Calculated properties

HSE run on diamond cubic Si (space group Fd-3m), Ni on Si's site, charge +1, spin 1/2, about C3v symmetry, nucleus: Si with 1 Ni at 2.29 Å and 3 Si at 2.35 to 2.39 Å, 2.29 Å from the atom with the most spin, mean of 3 alike (remark: sensitive to the k-mesh; rough, as it's sensitive to the k-mesh; the isotropic part lacks core polarization) finished: principal ²⁹Si hyperfine value (smallest in size) = -4.52 MHz, principal ²⁹Si hyperfine value (middle in size) = -6.29 MHz, principal ²⁹Si hyperfine value (largest in size) = -14.6 MHz